barium metatantalate (Pmc2₁); HSE; calculated direct band gap: 4.85 eV; crystal density: 7.83 g cm⁻³; energy above the convex hull of competing phases: 26 meV per atom [experiment: BaTa2O6 (hexagonal, P6/mmm): density 7.65 g/cm³ (experimental density); BaTa2O6 (tetragonal, P4/mbm): band gap 3.8 eV]
NdRh2P2 (P4/nmm), (101) surface; r²SCAN; work function: 3.0 eV
Y11TcF36 (P1); r²SCAN (remark: the magnetic order is undecided); magnetic moment: 0.1 Bohr magnetons per atom
Bi₁₅GaGd₁₆O₄₈ (R3); r²SCAN (remark: the magnetic order is undecided); site magnetic moment (max.): 6.87 μ_B; net magnetization: 0.00 T; energy advantage of parallel spin alignment over the best alternative arrangement: -3 meV per magnetic atom
CaSb4O8 (P-1); r²SCAN; shear modulus: 29 GPa; modulus of elasticity: 76 GPa
Be₂MnSi (101̄4) surface (R3m); r²SCAN; surface energy per unit area: 1.3 J/m^2
PdSnF6 (R-3); r²SCAN; formation energy from the elements: -2.2 eV per atom
skutterudite Ge₃Rh₂S₃; r²SCAN; magnetic moment: 0.0 Bohr magnetons per atom
cubic BaZrO3 (Pm-3m); derived from HSE06, and from the study of self-trapping (r²SCAN, with the carrier's self-interaction removed), with any spin-orbit correction; calculated energy gap, corrected for any spin-orbit coupling, minus the depth of the self-trapped hole (STH) state measured from the VBM: 3.34 eV
zinc silicate phase III, Sb at the Zn position (SbZn); a hydrogen-like model (on r²SCAN's band mass) (remark: a hydrogen-like estimate); donor level below the CBM (HSE06): 0.12 eV
La₂Ni₂O₅ (C2/c); r²SCAN+U (on a learned potential's structures, which DFT didn't relax again where its forces were small, with any size correction from that potential's own relaxations) (remark: here with no correction for the supercell's size); activation energy for oxygen migration by the vacancy mechanism along the most favourable path: 1.13 eV
BaSnZn₃ (I4mm); r²SCAN; bulk elastic modulus: 50 GPa